Compound & Symmetry & System & Method & Result \\
\hline
LaZn3Si (lanthanum zinc silicide) & I4mm, No. 107 & lattice parameters set to LaZn3Al values & HISS+SOC & density of states within about 0.2 eV of the Fermi level 0.242 states/eV per atom \\
Hf3MoN4 & Pmm2 & - & PBEsol & density of states within about 0.2 eV of the Fermi level 0.379 states/eV per atom; shear modulus (Hill average) 163.9 GPa; Young's modulus (Hill average) 414.8 GPa; Poisson's ratio (Hill average) 0.265; longitudinal speed of sound in a polycrystal 6.280 km/s; transverse speed of sound in a polycrystal 3.549 km/s \\